DFT results

[r2SCAN+rVV10] amorphous SiO2 with 4.1 OH per 100 Å² of surface, reaction OH* + EtOH → OEt* + H2O (EtOH = ethanol), 1.45 nm² supercell (remark: not checked against measurements; one patch of a glass that a learned potential made; the slab has a lower form): reaction energy between isolated reactants and isolated products = -0.16 eV
[r2SCAN+rVV10//rev-vdW-DF2] TiI3* dissociation into TiI2* and I* on the Si-terminated C49-TiSi2(021) surface (a < c < b) (remark: this method puts whole depositions too far uphill): ΔE_r (each adsorbed species calculated separately) = -0.50 eV
[RPBE//rev-vdW-DF2] the reaction SiH2* → SiH* + H* on Ni/Si-terminated NiSi(111) (remark: not checked against measurements): ΔE_r (each adsorbed species calculated separately) = -0.87 eV
[rev-vdW-DF2] reaction of adsorbed H2O with adsorbed O to form 2 adsorbed OH on aluminum-terminated Al3Ta(110) (remark: not checked against measurements): ΔE_r (each adsorbed species calculated separately) = -0.82 eV